Computed values

LDA run on W2Ag (space group P-3m1), (11-20) surface, 9.3 Å film finished: near-Fermi-level density of states (DOS, window half-width ≈ 0.2 eV) = 0.888 states/eV per atom
PBE run on K2NiF4-type Sr2FeO4(001) surface, 18.7 Å thick film (remark: doubtful) finished: near-Fermi-level density of states (DOS, window half-width ≈ 0.2 eV) = 0.253 states/eV per atom, spin polarization ratio near the Fermi energy = -43.66 %
PBEsol run on GdNiSi(100) surface (space group P4/nmm), 8.0 Å thick film (remark: doubtful) finished: near-Fermi-level density of states (DOS, window half-width ≈ 0.2 eV) = 0.944 states/eV per atom, spin polarization ratio near the Fermi energy = 2.73 %
PBE run on ZrGa2(010) surface (space group Cmmm), 6.5 Å thick film finished: near-Fermi-level density of states (DOS, window half-width ≈ 0.2 eV) = 0.374 states/eV per atom
PBEsol run on PtCu6 (space group C2/m) finished: near-Fermi-level density of states (DOS, window half-width ≈ 0.2 eV) = 0.331 states/eV per atom
r2SCAN+D3(BJ) run on MoSeTe (space group P2_1/m), 2D slab, 3-layer finished: near-Fermi-level density of states (DOS, window half-width ≈ 0.2 eV) = 0.303 states/eV per atom
PBEsol run on Y2Ni2Ge, (100) slab, ca. 8 Å thick, in the ordered crystal's own setting, outermost Ni sites occupied by Cu finished: near-Fermi-level density of states (DOS, window half-width ≈ 0.2 eV) = 0.817 states/eV per atom
PBEsol run on RuRh(11-20) surface (space group P-6m2), 5.4 Å thick film finished: near-Fermi-level density of states (DOS, window half-width ≈ 0.2 eV) = 1.823 states/eV per atom
PBE run on FeNiB2(010) surface (space group Pmn2_1), 10.4 Å thick film (remark: doubtful) finished: near-Fermi-level density of states (DOS, window half-width ≈ 0.2 eV) = 0.770 states/eV per atom
LDA run on ReWS4 (space group Pm), 2D slab, layer count 1 finished: near-Fermi-level density of states (DOS, window half-width ≈ 0.2 eV) = 0.493 states/eV per atom
PBEsol run on Fe3CoPtNi (space group Amm2) finished: near-Fermi-level density of states (DOS, window half-width ≈ 0.2 eV) = 0.918 states/eV per atom, spin polarization ratio near the Fermi energy = -58.77 %, maximum local spin moment = 2.770 Bohr magnetons
LDA run on NbS2 (space group P6_3mc), 2D slab, 4-layer finished: near-Fermi-level density of states (DOS, window half-width ≈ 0.2 eV) = 0.567 states/eV per atom